Hf2 Nb1 Tc3 (P4/mmm, no. 123) by vdW-DF3-opt2 -> total magnetic moment per atom 0.00 Bohr magnetons per atom
Al2 B2 Mn3 (Cmmm, no. 65) by revTPSS -> total magnetic moment per atom 0.15 Bohr magnetons per atom
Ag9 K3 S12 Sb4 (I-4, no. 82) by r²SCAN -> total magnetic moment per atom 0.00 Bohr magnetons per atom
B1 La6 N3 O6 (Cmcm, no. 63) by r²SCAN -> total magnetic moment per atom 0.00 Bohr magnetons per atom
Sb2 Zn1 Zr6 (P-62m, no. 189) by r²SCAN -> total magnetic moment per atom 0.00 Bohr magnetons per atom
Ba3 Ga4 O9 (P-1, no. 2) by r²SCAN0 -> total magnetic moment per atom 0.00 Bohr magnetons per atom
Bi1 Ca3 O1 (Pm-3m, no. 221) by r²SCAN+rVV10 (remark: the magnetic order is undecided) -> total magnetic moment per atom 0.04 Bohr magnetons per atom
La4 Te3 Zn1 (Pm-3m, no. 221) by r²SCAN+rVV10 -> total magnetic moment per atom 0.00 Bohr magnetons per atom
Be1 Mg1 P4 Sn2 (I-4, no. 82) by HSE06 -> total magnetic moment per atom 0.00 Bohr magnetons per atom
Hf3 Li1 Si3 (C2/m, no. 12) by r²SCAN -> total magnetic moment per atom 0.00 Bohr magnetons per atom
C40 CrSi2 by r²SCAN -> total magnetic moment per atom 0.00 Bohr magnetons per atom
Na1 Nb5 O15 Rb4 (Pm, no. 6) by HSEsol -> total magnetic moment per atom 0.00 Bohr magnetons per atom
LaRhO3 (Pnma) by r²SCAN -> total magnetic moment per atom 0.00 Bohr magnetons per atom
YVNi2Sn2 (R3m) by r²SCAN -> total magnetic moment per atom 0.00 Bohr magnetons per atom
Bi3 In1 S6 (P21/m, no. 11) by optB86b-vdW -> total magnetic moment per atom 0.00 Bohr magnetons per atom
Hf1 Te4 (P21/m, no. 11) by r²SCAN -> total magnetic moment per atom 0.00 Bohr magnetons per atom